Within DFT (r2SCAN), an In atom (bonded to 6 O; 3.95 Å from the defect) at an O vacancy holding one H (charge -1; as H on metal; the missing O was bonded to 3 In; nearest metals In at 1.4 Å, In at 1.9 Å, In at 2.3 Å, In at 3.1 Å and In at 3.8 Å) in In2O3 in the amorphous phase (remark: not checked against measurements; a learned potential made the glass; metals trap two of the electrons, and in HSE06 such forms are almost never as stable as charge +1; without the cell's charged background, about 0.2 eV higher per unit of positive charge; with the core hole its sign may differ) is found to have an initial-state In 1s core-level binding energy shift relative to the In average in the defect-free film of -0.08 eV and an initial-state ΔBE(In 1s) vs. the same atom without the defect of 0.13 eV.

An In atom (bonded to 6 O; 3.86 Å from the defect) at interstitial H (charge +1; as a hydroxyl; nearest metals In at 2.6 Å, In at 2.6 Å, Ga at 2.8 Å, In at 2.8 Å and In at 3.2 Å) in amorphous oxide of In and Ga in the atomic ratio 3:1 was studied in DFT (r2SCAN) (remark: not checked against measurements; a learned potential made the glass; includes a lasting rearrangement of the glass; without the cell's charged background, about 0.2 eV higher per unit of positive charge; with the core hole its sign may differ), where its initial-state In 1s core-level binding energy shift relative to the In average in the defect-free film equals 0.10 eV and its initial-state ΔBE(In 1s) vs. the same atom without the defect equals 0.13 eV.

Within DFT (r2SCAN), an In atom (bonded to 5 O; to 6 O without the defect; 2.41 Å from the defect) at an O vacancy holding two H (charge +2; as one H on metal and a hydroxyl; the missing O was bonded to 3 In and 1 Zn; nearest metals In at 2.0 Å, In at 2.3 Å, In at 2.4 Å, Zn at 2.4 Å and Zn at 3.0 Å) in InGaZnO4 in the amorphous phase (remark: not checked against measurements; a learned potential made the glass; without the cell's charged background, about 0.2 eV higher per unit of positive charge; with the core hole its sign may differ) is found to have an initial-state In 1s core-level binding energy shift relative to the In average in the defect-free film of 0.51 eV and an initial-state ΔBE(In 1s) vs. the same atom without the defect of 0.60 eV.

Within DFT (r2SCAN), an In atom (bonded to 5 O; 3.45 Å from the defect) at an O vacancy (charge 0; the missing O was bonded to 1 In and 2 Ga; nearest metals Ga at 1.6 Å, In at 1.7 Å, Ga at 2.4 Å, Zn at 2.6 Å and In at 3.4 Å) in amorphous phase of In-Ga-Zn-O with 3:1:1 cation stoichiometry (remark: not checked against measurements; a learned potential made the glass; with the core hole its sign may differ) is found to have an initial-state In 1s core-level binding energy shift relative to the In average in the defect-free film of 0.43 eV and an initial-state ΔBE(In 1s) vs. the same atom without the defect of -0.03 eV.

An In atom (bonded to 5 O; 3.57 Å from the defect) at interstitial H (charge -1; as a hydroxyl; nearest metals In at 2.6 Å, Zn at 2.6 Å, In at 2.7 Å, In at 2.8 Å and Zn at 2.9 Å) in amorphous phase of In-Ga-Zn-O with 10:1:1 cation stoichiometry was studied in DFT (r2SCAN) (remark: not checked against measurements; a learned potential made the glass; it may ionize in a larger cell; metals trap two of the electrons, and in HSE06 such forms are almost never as stable as charge +1; without the cell's charged background, about 0.2 eV higher per unit of positive charge; with the core hole its sign may differ), where its initial-state In 1s core-level binding energy shift relative to the In average in the defect-free film equals 0.03 eV and its initial-state ΔBE(In 1s) vs. the same atom without the defect equals 0.04 eV.

An In atom (bonded to 5 O; 3.94 Å from the defect) at an O vacancy (charge +2; the missing O was bonded to 1 In, 1 Ga and 2 Zn; nearest metals Zn at 1.9 Å, In at 2.4 Å, Zn at 2.8 Å, Ga at 2.8 Å and Ga at 3.6 Å) in amorphous phase of In-Ga-Zn-O with 2:1:1 cation stoichiometry was studied in DFT (r2SCAN) (remark: not checked against measurements; a learned potential made the glass; includes a lasting rearrangement of the glass; without the cell's charged background, about 0.2 eV higher per unit of positive charge; with the core hole its sign may differ), where its initial-state In 1s core-level binding energy shift relative to the In average in the defect-free film equals 0.53 eV and its initial-state ΔBE(In 1s) vs. the same atom without the defect equals 0.45 eV.

Within DFT (r2SCAN), an In atom (bonded to 6 O; 3.91 Å from the defect) at an O vacancy holding one H (charge +1; as H on metal; the missing O was bonded to 3 In and 1 Ga; nearest metals Ga at 1.8 Å, In at 2.4 Å, In at 2.5 Å, In at 2.5 Å and Ga at 3.6 Å) in amorphous phase of In-Ga-Zn-O with 2:1:2 cation stoichiometry (remark: not checked against measurements; a learned potential made the glass; without the cell's charged background, about 0.2 eV higher per unit of positive charge; with the core hole its sign may differ) is found to have an initial-state In 1s core-level binding energy shift relative to the In average in the defect-free film of -0.53 eV and an initial-state ΔBE(In 1s) vs. the same atom without the defect of 0.02 eV.

Within DFT (r2SCAN), an In atom (bonded to 5 O; 3.89 Å from the defect) at an O vacancy (charge 0; the missing O was bonded to 1 In, 2 Ga and 1 Zn; nearest metals In at 1.7 Å, Ga at 2.0 Å, Zn at 2.1 Å, Ga at 2.2 Å and In at 3.7 Å) in amorphous phase of In-Ga-Zn-O with 3:1:2 cation stoichiometry (remark: not checked against measurements; a learned potential made the glass; it may ionize in a larger cell; with the core hole its sign may differ) is found to have an initial-state In 1s core-level binding energy shift relative to the In average in the defect-free film of -0.10 eV and an initial-state ΔBE(In 1s) vs. the same atom without the defect of 0.30 eV.

An In atom (bonded to 5 O; to 6 O without the defect; 2.38 Å from the defect) at an O vacancy (charge 0; the missing O was bonded to 3 In; nearest metals In at 2.0 Å, Zn at 2.2 Å, In at 2.4 Å, In at 2.5 Å and In at 2.9 Å) in amorphous phase of In-Ga-Zn-O with 5:1:3 cation stoichiometry was studied in DFT (r2SCAN) (remark: not checked against measurements; a learned potential made the glass; the structure isn't a minimum in HSE06; it may ionize in a larger cell; with the core hole its sign may differ), where its initial-state In 1s core-level binding energy shift relative to the In average in the defect-free film equals 0.26 eV and its initial-state ΔBE(In 1s) vs. the same atom without the defect equals 0.34 eV.

Within DFT (r2SCAN), an In atom (bonded to 6 O; 3.14 Å from the defect) at interstitial H (charge -1; as a hydroxyl; nearest metals Ga at 2.5 Å, In at 2.7 Å, Ga at 2.8 Å, In at 3.1 Å and Ga at 3.3 Å) in amorphous oxide of In and Ga in the atomic ratio 1:1 (remark: not checked against measurements; a learned potential made the glass; it may ionize in a larger cell; metals trap two of the electrons, and in HSE06 such forms are almost never as stable as charge +1; includes a lasting rearrangement of the glass; without the cell's charged background, about 0.2 eV higher per unit of positive charge; with the core hole its sign may differ) is found to have an initial-state In 1s core-level binding energy shift relative to the In average in the defect-free film of 0.05 eV and an initial-state ΔBE(In 1s) vs. the same atom without the defect of -0.26 eV.

An In atom (bonded to 5 O; 3.47 Å from the defect) at interstitial H (charge -1; as a hydroxyl; nearest metals In at 2.2 Å, Zn at 2.4 Å, Zn at 2.5 Å, In at 2.5 Å and In at 2.9 Å) in amorphous phase of In-Ga-Zn-O with 5:1:6 cation stoichiometry was studied in DFT (r2SCAN) (remark: not checked against measurements; a learned potential made the glass; metals trap two of the electrons, and in HSE06 such forms are almost never as stable as charge +1; includes a lasting rearrangement of the glass; without the cell's charged background, about 0.2 eV higher per unit of positive charge; with the core hole its sign may differ), where its initial-state In 1s core-level binding energy shift relative to the In average in the defect-free film equals 0.32 eV and its initial-state ΔBE(In 1s) vs. the same atom without the defect equals -0.01 eV.

Within DFT (r2SCAN), an In atom (bonded to 6 O; 3.66 Å from the defect) at an O vacancy (charge +2; the missing O was bonded to 4 Zn; nearest metals Zn at 2.4 Å, Zn at 2.5 Å, Zn at 2.6 Å, Zn at 2.6 Å and Zn at 3.3 Å) in amorphous oxide of In and Zn in the atomic ratio 1:3 (remark: not checked against measurements; a learned potential made the glass; includes a lasting rearrangement of the glass; without the cell's charged background, about 0.2 eV higher per unit of positive charge; with the core hole its sign may differ) is found to have an initial-state In 1s core-level binding energy shift relative to the In average in the defect-free film of 0.03 eV and an initial-state ΔBE(In 1s) vs. the same atom without the defect of 0.22 eV.

Within DFT (r2SCAN), an In atom (bonded to 5 O; to 6 O without the defect; 2.31 Å from the defect) at an O vacancy (charge +2; the missing O was bonded to 2 In and 2 Ga; nearest metals Ga at 2.3 Å, In at 2.3 Å, Ga at 2.6 Å, In at 2.6 Å and In at 3.4 Å) in amorphous phase of In-Ga-Zn-O with 4:2:3 cation stoichiometry (remark: not checked against measurements; a learned potential made the glass; without the cell's charged background, about 0.2 eV higher per unit of positive charge; with the core hole its sign may differ) is found to have an initial-state In 1s core-level binding energy shift relative to the In average in the defect-free film of -0.01 eV and an initial-state ΔBE(In 1s) vs. the same atom without the defect of 0.20 eV.